First-principles data

K4Cu3(HAsO4)2(AsO4)2 [P21/c] was studied in r2SCAN+U, where its mean Bader charge (K) equals 0.88 e, its mean Bader charge (Cu) equals 1.27 e, its mean Bader charge (H) equals 0.65 e, its mean Bader charge (As) equals 2.79 e and its mean Bader charge (O) equals -1.24 e.
In3 Y5 [P63/mcm] was studied in r²SCAN, where its mean Bader charge (Y) equals 1.35 e and its mean Bader charge (In) equals -2.24 e.
Within r²SCAN, MnGa2Al6 [P-62m] is found to have a mean Bader charge (Mn) of -1.49 e, a mean Bader charge (Ga) of -1.56 e and a mean Bader charge (Al) of 0.77 e.
O7 Ta2 Tl2 [Fd-3m] was studied in r²SCAN, where its mean Bader charge (Tl) equals 1.21 e, its mean Bader charge (Ta) equals 3.05 e and its mean Bader charge (O) equals -1.22 e.
Within r²SCAN, O8 Pb1 Zr3 [I-42m] is found to have a mean Bader charge (Pb) of 2.19 e, a mean Bader charge (Zr) of 2.70 e and a mean Bader charge (O) of -1.29 e.
Y4Bi3As [Cmmm] was studied in r2SCAN+rVV10, where its mean Bader charge (Y) equals 1.73 e, its mean Bader charge (Bi) equals -1.68 e and its mean Bader charge (As) equals -1.89 e.
Ga2 Ir1 La1 Ru1 [I-4m2] was studied in r²SCAN, where its mean Bader charge (La) equals 1.63 e, its mean Bader charge (Ru) equals -0.67 e, its mean Bader charge (Ir) equals -1.20 e and its mean Bader charge (Ga) equals 0.12 e.
Within r2SCAN+rVV10, Cs3 Te4 Tl2 [C2/c] is found to have a mean Bader charge (Cs) of 0.78 e, a mean Bader charge (Tl) of 0.39 e and a mean Bader charge (Te) of -0.78 e.
Within r²SCAN, La8RhGe5 [I-4] is found to have a mean Bader charge (La) of 1.38 e, a mean Bader charge (Rh) of -1.78 e and a mean Bader charge (Ge) of -1.85 e.
TiAu [P4/mmm] was studied in r²SCAN, where its mean Bader charge (Ti) equals 1.34 e and its mean Bader charge (Au) equals -1.34 e.
K2SnTe2S [C2/m] was studied in r2SCAN+rVV10, where its mean Bader charge (K) equals 0.83 e, its mean Bader charge (Sn) equals 0.99 e, its mean Bader charge (Te) equals -0.76 e and its mean Bader charge (S) equals -1.13 e.
Within r2SCAN+U, Ac1 Al1 Np1 O6 [P312] is found to have a mean Bader charge (Al) of 2.59 e, a mean Bader charge (Ac) of 2.41 e, a mean Bader charge (Np) of 2.81 e and a mean Bader charge (O) of -1.30 e.
Within r2SCAN+rVV10, Br2 Cs2 I4 Nb1 [I4/mmm] is found to have a mean Bader charge (Cs) of 0.83 e, a mean Bader charge (Nb) of 1.79 e, a mean Bader charge (I) of -0.58 e and a mean Bader charge (Br) of -0.58 e.
Within r²SCAN, Co1 Rh5 Zn4 [P4/mmm] is found to have a mean Bader charge (Co) of 0.50 e, a mean Bader charge (Rh) of -0.46 e and a mean Bader charge (Zn) of 0.45 e.
Within r2SCAN+U, Co2 Ga1 Li3 O6 [P-3m1] is found to have a mean Bader charge (Li) of 0.90 e, a mean Bader charge (Co) of 1.47 e, a mean Bader charge (Ga) of 1.97 e and a mean Bader charge (O) of -1.27 e.
Within r2SCAN+rVV10, C19H18O3 [Cc] is found to have a mean Bader charge (C) of 0.13 e, a mean Bader charge (H) of 0.06 e and a mean Bader charge (O) of -1.16 e.